Calculated properties

| Formula | Case | Method | Remark | Result |
|---|---|---|---|---|
| the gas-phase protolysis TiCl3I + HI → TiCl2I2 + HCl | - | ωB97M-V//ωB97X-D3(BJ) | this method missed its lab check on activation energies | singlet TS enthalpy relative to isolated reactants (T = 298 K) 72.3 kJ mol⁻¹ |
| the gas-phase ligand exchange IrH3F3 + AlH3 → IrH4F2 + AlH2F | - | CCSD(T)//ωB97X-D3(BJ) | not checked against measurements; the saddle lies below the separated products; a species has a lower, rearranged form; strong spin-orbit coupling is left out; a species is a high-lying quartet, not what would really form; its basis overbinds saddles with such heavy atoms, so the barrier is probably too low | 298 K activation enthalpy along the spin-quartet route from the free reactants -263.5 kJ mol⁻¹ |
| Cu(acac)2 + SiHCl$_3$ → Cu(SiCl$_3$)(acac) + Hacac (gas-phase silylation) | Hacac: acetylacetone (enol), acac: acetylacetonate | ωB97M-V//ωB97X-D3(BJ) | not checked against measurements | enthalpy of activation at 298 K (doublet pathway, from separated reactants) 134.1 kJ mol⁻¹ |
| protolysis reaction IrF$_6$(g) + CH$_3$C(O)OH(g) → Ir(CH$_3$C(O)O)F$_5$(g) + HF(g) | - | ωB97M-V//ωB97X-D3(BJ) | this method missed its lab check on activation energies; strong spin-orbit coupling is left out | 298 K activation enthalpy along the spin-quartet route from the free reactants 102.8 kJ mol⁻¹ |
| gas-phase protolysis Cu(P(CH3)3)Cp + N2H4 → Cu(P(CH3)3)(NH2NH) + CpH | - | ωB97M-V//ωB97X-D3(BJ) | this method missed its lab check on activation energies; the saddle lies below the separated products | singlet TS enthalpy relative to isolated reactants (T = 298 K) 95.5 kJ mol⁻¹ |
| gas-phase ligand exchange between SiH$_2$(OCH$_3$)$_2$ and BH$_3$ to form SiH$_3$OCH$_3$ and BH$_2$OCH$_3$ | - | ωB97M-V//ωB97X-D3(BJ) | not checked against measurements | singlet TS enthalpy relative to isolated reactants (T = 298 K) -14.0 kJ mol⁻¹ |
| gas-phase proton-transfer reaction Pt(CH$_3$O)$_2$F$_4$ + CH$_3$OH → Pt(CH$_3$O)$_3$F$_3$ + HF | - | ωB97M-V//ωB97X-D3(BJ) | this method missed its lab check on activation energies; strong spin-orbit coupling is left out | TS enthalpy relative to isolated reactants (triplet surface, T = 298 K) 49.0 kJ mol⁻¹ |
| gas-phase abstraction Ni(Me-amd)2 + CH3 → Ni(CH3NC(CH3)NCH2)(Me-amd) + CH4 | Me-amd: N,N'-dimethylacetamidinate | ωB97M-V//ωB97X-D3(BJ) | this method missed its lab check on activation energies | enthalpy of activation at 298 K (doublet pathway, from separated reactants) 31.8 kJ mol⁻¹ |
| gas-phase ligand exchange between MoF$_5$ and SiH$_2$I$_2$ to form MoF$_4$I and SiH$_2$FI | - | PBE0-D3(BJ)//ωB97X-D3(BJ) | not checked against measurements | enthalpy of activation at 298 K (doublet pathway, from separated reactants) 10.3 kJ mol⁻¹ |
| the gas-phase protolysis AlH(CH3)2 + CH3CH2OH → Al(CH3CH2O)(CH3)2 + H2 | - | PW6B95-D3(BJ)//ωB97X-D3(BJ) | the same calculation in ωB97M-V missed its lab check on activation energies | singlet TS enthalpy relative to isolated reactants (T = 298 K) -37.1 kJ mol⁻¹ |
| abstraction Ta(CH$_3$)$_3$Cl$_2$(g) + CH$_3$(g) → Ta(CH$_3$)$_3$Cl(g) + CH$_3$Cl(g) | - | PBE0-D3(BJ)//ωB97X-D3(BJ) | the same calculation in ωB97M-V missed its lab check on activation energies; the saddle lies below the separated products; strong spin-orbit coupling is left out | enthalpy of activation at 298 K (doublet pathway, from separated reactants) 66.2 kJ mol⁻¹ |
| gas-phase ligand exchange between MoH(O)$_2$Br and SiH$_4$ to form MoH$_2$(O)$_2$ and SiH$_3$Br | - | PW6B95-D3(BJ)//ωB97X-D3(BJ) | not checked against measurements | singlet TS enthalpy relative to isolated reactants (T = 298 K) 77.3 kJ mol⁻¹ |
| gas-phase ligand exchange between InHF$_2$ and SiH$_4$ to form InH$_2$F and SiH$_3$F | - | CCSD(T)//ωB97X-D3(BJ) | not checked against measurements; its basis overbinds saddles with such heavy atoms, so the barrier is probably too low | singlet TS enthalpy relative to isolated reactants (T = 298 K) 1.6 kJ mol⁻¹ |
| RuCl4 + HI → RuHCl4I (gas phase, oxidative addition) | - | ωB97M-V//ωB97X-D3(BJ) | this method missed its lab check on activation energies; a ground state's spin is unsure; spin-contaminated; a far lower saddle may exist | TS enthalpy relative to isolated reactants (triplet surface, T = 298 K) 141.2 kJ mol⁻¹ |
| gas-phase protolysis TaH3Cp2 + CH3CH2OH → TaH2(CH3CH2O)Cp2 + H2 | - | PW6B95-D3(BJ)//ωB97X-D3(BJ) | the same calculation in ωB97M-V missed its lab check on activation energies | singlet TS enthalpy relative to isolated reactants (T = 298 K) 112.9 kJ mol⁻¹ |
| formation of WH(SH)(CO)$_5$ from W(CO)$_5$ and H$_2$S by gas-phase oxidative addition | - | ωB97M-V//ωB97X-D3(BJ) | this method missed its lab check on activation energies | singlet TS enthalpy relative to isolated reactants (T = 298 K) -29.2 kJ mol⁻¹ |
| gas-phase proton-transfer reaction SiH(CH$_3$)$_3$ + HBr → SiBr(CH$_3$)$_3$ + H$_2$ | - | PBE0-D3(BJ)//ωB97X-D3(BJ) | the same calculation in ωB97M-V missed its lab check on activation energies | singlet TS enthalpy relative to isolated reactants (T = 298 K) 101.9 kJ mol⁻¹ |
| protolysis reaction Ta(CH$_3$)$_3$Cl$_2$(g) + CH$_3$C(O)OH(g) → Ta(CH$_3$C(O)O)(CH$_3$)$_2$Cl$_2$(g) + CH$_4$(g) | - | ωB97M-V//ωB97X-D3(BJ) | this method missed its lab check on activation energies | singlet TS enthalpy relative to isolated reactants (T = 298 K) -3.6 kJ mol⁻¹ |
| gas-phase protolysis Sc(MeCp)3 + HI → Sc(MeCp)2I + MeCpH | MeCpH: 1-methylcyclopentadiene | r2SCAN-D4//ωB97X-D3(BJ) | the same calculation in ωB97M-V missed its lab check on activation energies | singlet TS enthalpy relative to isolated reactants (T = 298 K) -9.9 kJ mol⁻¹ |
| gas-phase protolysis Al(CH$_3$CH(CH$_3$)O)(CH$_3$)F + HF → Al(CH$_3$CH(CH$_3$)O)F$_2$ + CH$_4$ | - | ωB97M-V//ωB97X-D3(BJ) | this method missed its lab check on activation energies | singlet TS enthalpy relative to isolated reactants (T = 298 K) -18.4 kJ mol⁻¹ |
| the gas-phase protolysis GaH(CH3)2 + H2 → GaH2(CH3) + CH4 | - | PW6B95-D3(BJ)//ωB97X-D3(BJ) | the same calculation in ωB97M-V missed its lab check on activation energies | singlet TS enthalpy relative to isolated reactants (T = 298 K) 131.1 kJ mol⁻¹ |
| gas-phase reaction CH2CCHCHCHCCH → CHCCHCCHCCH + H2 | - | rev-vdW-DF2//PBE0-D3(BJ) | the same calculation in ωB97M-V missed its lab check on main-group barriers | Eyring activation enthalpy at 298 K (single step) 324.8 kJ mol⁻¹ |
| gas-phase abstraction Ti(N(CH3)2)3Cp + CH3 → Ti(CH3NCH2)(N(CH3)2)2Cp + CH4 | - | PBE0-D3(BJ)//ωB97X-D3(BJ) | the same calculation in ωB97M-V missed its lab check on activation energies | enthalpy of activation at 298 K (doublet pathway, from separated reactants) 10.5 kJ mol⁻¹ |
| the gas-phase protolysis Ir(MeCp)(chd) + HBr → Ir(chd)Br + MeCpH | MeCpH: 1-methylcyclopentadiene, chd: 1,3-cyclohexadiene | ωB97M-V//ωB97X-D3(BJ) | this method missed its lab check on activation energies | singlet TS enthalpy relative to isolated reactants (T = 298 K) 94.2 kJ mol⁻¹ |
| gas-phase protolysis Ta((CH3)3CN)(N(CH3)2)3 + H2O2 → Ta((CH3)3CN)(N(CH3)2)2(OOH) + HN(CH3)2 | - | PW6B95-D3(BJ)//ωB97X-D3(BJ) | the same calculation in ωB97M-V missed its lab check on activation energies; part of the path wasn't followed, so the barrier may be higher | singlet TS enthalpy relative to isolated reactants (T = 298 K) -29.7 kJ mol⁻¹ |
| gas-phase proton-transfer reaction WCl$_5$F + HF → WCl$_4$F$_2$ + HCl | - | PW6B95-D3(BJ)//ωB97X-D3(BJ) | the same calculation in ωB97M-V missed its lab check on activation energies | singlet TS enthalpy relative to isolated reactants (T = 298 K) 74.2 kJ mol⁻¹ |
| gas-phase proton-transfer reaction TiBr$_2$I$_2$ + HI → TiBrI$_3$ + HBr | - | ωB97M-V//ωB97X-D3(BJ) | this method missed its lab check on activation energies | singlet TS enthalpy relative to isolated reactants (T = 298 K) 71.6 kJ mol⁻¹ |
| gas-phase proton-transfer reaction Sn(CH$_3$O)$_3$(CH$_3$) + CH$_3$OH → Sn(CH$_3$O)$_4$ + CH$_4$ | - | ωB97M-V//ωB97X-D3(BJ) | this method missed its lab check on activation energies | singlet TS enthalpy relative to isolated reactants (T = 298 K) 121.0 kJ mol⁻¹ |
| the gas-phase oxidative addition Ir(acac)(cod) + CH3CH2I → Ir(C2H5)(acac)(cod)I | acac: acetylacetonate, cod: 1,5-cyclooctadiene | ωB97M-V//ωB97X-D3(BJ) | this method missed its lab check on activation energies; backside and radical paths weren't searched | singlet TS enthalpy relative to isolated reactants (T = 298 K) 129.3 kJ mol⁻¹ |
| gas-phase V(N(CH$_3$)$_2$)4 + CH$_3$ -> V(CH$_3$NCH$_2$)(N(CH$_3$)$_2$)3 + CH$_4$ | - | PBE0-D3(BJ)//ωB97X-D3(BJ) | the same calculation in ωB97M-V missed its lab check on activation energies | TS enthalpy relative to isolated reactants (triplet surface, T = 298 K) 11.8 kJ mol⁻¹ |
| gas-phase abstraction Rh(MeCp)(chd) + OH → Rh(cyclo[CH2CHCHCHCHCH])(MeCp) + H2O | chd: 1,3-cyclohexadiene | PBE0-D3(BJ)//ωB97X-D3(BJ) | the same calculation in ωB97M-V missed its lab check on activation energies; part of the path wasn't followed, so the barrier may be higher | enthalpy of activation at 298 K (doublet pathway, from separated reactants) -72.2 kJ mol⁻¹ |
| the gas-phase ligand exchange HfHCl3 + SiH4 → HfH2Cl2 + SiH3Cl | - | PW6B95-D3(BJ)//ωB97X-D3(BJ) | not checked against measurements; the saddle lies below the separated products | singlet TS enthalpy relative to isolated reactants (T = 298 K) 91.1 kJ mol⁻¹ |